Simulation summary

reaction Ru(CH2CHCHCH2)(PhEt)* → Ru(cyclo[C(CHCH3)CHCHCHCHCH])(CH2CHCHCH2)* + H* on Ru(0001) precovered with 7.5 O per nm², 1.59 nm² cell, PhEt: ethylbenzene; harmonic transition-state theory on r²SCAN+rVV10//rev-vdW-DF2 (remark: the same calculation in rev-vdW-DF2 missed its lab check on clean surfaces' barriers; an adsorbate's ring lies on the surface, and has nearly left its metal; an adsorbed state may be short-lived; may be too fast, as any rise to the separated fragments isn't counted); log10(k1/s⁻¹), forward step, T = 200 °C 10.1; log10(k1/s⁻¹), forward step, T = 300 °C 10.6; log10(k1/s⁻¹), forward step, T = 400 °C 10.9
hydroxylated monoclinic HfO2(-111), with 2.3 terminal OH and 2.3 bridging OH per nm², reaction O-H* + GeF4 → O-GeF3* + HF (first ligand exchange), cell area 1.31 nm²; transition-state theory on rev-vdW-DF2//r²SCAN+rVV10 (remark: r2SCAN+rVV10 missed its lab check on barriers; other bonds change too; the products lie above the transition state); log10(k/s⁻¹) from the adsorbed state at 100 °C -0.9; log10(k/s⁻¹) from the adsorbed state at 200 °C 1.8; log10(k/s⁻¹) from the adsorbed state at 300 °C 3.6; log10(k/s⁻¹) from the adsorbed state at 400 °C 4.8
pre-reaction complex of the gas-phase ligand exchange HfH2(CH3O)2 + BH3 → HfH3(CH3O) + BH2OCH3, in the singlet electronic state; ωB97X-D3(BJ); distance between the B and O atoms that become bonded in the reaction 3.59 Å; Mayer bond order of the new B–O bond made by the reaction 0.00
clean Ir(111), Co atom (in C2CoNO3; bonded to 2 C and N, and to 2 Ir of the surface) of reacted Co(CO)3(NO) (split into C2CoNO3 (on Ir) and CO (on Ir)), at a coverage of 0.98/nm²; PBEsol ΔSCF on r²SCAN+rVV10 geometries (remark: its lab check passed, but had no case like this; its calibration, in a metal, may not carry over; other products may be lower; less sure for a transition metal in a compound); BE(Co 2p3/2) relative to the Fermi edge with single-line experimental calibration 778.95 eV
reaction Ni(CH2CHCH2)(Cp)* → Ni(cyclo[CCHCHCHCH])(CH2CHCH2)* + H* on Ni-terminated δ-Ni2Si(100) (axes b < a < c) precovered with 2.9 N(CH3)2 per nm², supercell area of 1.05 nm²; optB88-vdW//rev-vdW-DF2 (remark: the same calculation in rev-vdW-DF2 missed its lab check on clean surfaces' barriers; the layer rearranges into a higher form than its reference, and a lower one may exist; it binds differently on the clean surface); transition-state energy relative to that on the clean surface, both referenced to the gas phase 1.29 eV
TaC [Fm-3m, #225], Bi in solid solution, chemical-potential range limited by precipitation of the pure elements or by vacancies forming spontaneously, without other compounds as competing phases; RPBE on r²SCAN geometries (remark: the same calculation in r2SCAN missed its lab check; this route is in doubt); activation energy for Ta-vacancy-mediated diffusion at equilibrium under Ta-rich conditions, referenced to the most stable site 7.12 eV; equilibrium Ea for Ta-vacancy-assisted diffusion from the ground-state site, C-rich 6.70 eV
transition state of the gas-phase ligand metathesis of TiF4 with GeH4 yielding TiHF3 and GeH3F, S = 0 pathway; ωB97X-D3(BJ); Ge-F distance (forming bond) 1.99 Å; Mayer bond order of the forming Ge-F bond 0.41
GaAl3P4 [P-43m, #215], germanium substitutional on phosphorus (Ge_P), ordered alloy, chemical potentials referenced to the elemental phases; r²SCAN with HSE06 band edges (remark: not checked against measurements); formation energy (EF = Eg/2) 2.23 eV; equilibrium charge state for a mid-gap Fermi level -1 e
wet-etch step in which aqueous HF2⁻ breaks the Si-O bond of the SiO2 cluster model Si(OH)2F-OSi(OH)3, 4 additional explicit water molecules, 1 M etchant, associative mechanism; PBE0-D3(BJ)/SMD//B3LYP-D4 (remark: this method missed its lab check); complexation free energy at 25 °C (reactant complex minus separated reactants) -18.3 kJ/mol; ΔG‡(TS1) vs. separated reactants (Si–F formation + H transfer, 25 °C) 15.8 kJ/mol; free energy ΔG of the reaction intermediate referenced to infinitely separated reactants (adduct, 25 °C) -0.7 kJ/mol; ΔG(separated reactants → product complex) at 25 °C -14.2 kJ/mol
C [Fd-3m], Mg on C's site next to Sn on C's site, charge 0, atom: C with 3 C at 1.49 to 1.61 Å, 1 Mg at 1.85 Å and 1 Sn at 2.32 Å, 1.8 Å from the defect; HSE06 ΔSCF on r²SCAN geometries (remark: such values missed their lab check; one k-point can split like atoms by about 0.3 eV); ΔEB(C 1s) relative to the perfect crystal -1.80 eV
wurtzite ZnO [P63mc], Br on O's site, charge +1, no free-carrier scattering, 1e20 defects/cm³; HSE06 (partly with r²SCAN force constants) + T-matrix and Boltzmann transport (remark: the same calculation in r2SCAN missed its lab check on dopants that give free carriers); average phonon-defect scattering rate at 1.5 THz due to the mass difference only 0.87 ns⁻¹; average phonon-defect scattering rate at 2 THz due to the mass difference only 3.3 ns⁻¹; average phonon-defect scattering rate at 3 THz due to the mass difference only 20 ns⁻¹; average phonon-defect scattering rate at 4 THz due to the mass difference only 11 ns⁻¹
Zn2SnO4 (P4122):Sb_Zn 6.25%, 1.5×10²¹ cm⁻³, neutral dopant in a periodic supercell, site coordinated by 4 O, undoped r2SCAN lattice parameters, site symmetry 2, without SOC; r2SCAN meta-GGA (remark: the same calculation in HSE06 missed its lab check); electron conductivity effective mass 0.540 m_0; unscreened plasma energy ħω_p 1.99 eV
Ti5Si3 [P6_3/mcm, #193], interstitial nitrogen (N_i), lowest-energy site, N coordinated by 6 Ti, N from NH3 with H2 released; r2SCAN meta-GGA (remark: not checked against measurements); solution energy without ZPE correction -2.89 eV; E_sol (with ZPE) -3.33 eV
theta-Al2O3 [C2/m, #12], fluorine substitutional on oxygen (F_O), O sublattice position coordinated by 3 Al atoms, mean separation 1.79 Å, total spin magnetization 0 μB (charge state +1), 1 μB (charge state 0), metastable state of the +1 defect; r²SCAN + one-dimensional multiphonon theory with HSE06 coupling (remark: one charge is never the lowest (negative U); from an extrapolated curve; other routes probably dominate; such values missed their lab check badly, and real capture can be far faster); electron trapping cross-section at 300 K, direct multiphonon mechanism, trap charge +1 before capture 1.2e-17 cm²
clean Si0.25Ge0.75(001)-(2×1) surface, band of the scissor of AsH2 bonded to Si (one mode per cell) at the reacting site after the step AsH3(g) → AsH2* + H* (at the two atoms of one dimer (bare Si and bare Si)), 2.5 nm² surface cell; DFT (PBEsol) (remark: the product may have lower forms); harmonic vibrational frequency 927 1/cm
a shorted capacitor of tetragonal (P4mm) BaTiO3 (001) between Fe(001) electrodes, 16 cation planes thick, ending in TiO2 below and BaO above, bcc Fe strained to fit the film, abrupt single-domain model, polarized away from the top interface; r²SCAN+rVV10 (remark: not checked against measurements; carriers spilled into the film in r2SCAN+rVV10, so barriers and fields reflect a pinned band edge, not the interface); film-center-to-bulk ratio of out-of-plane polarization 94 %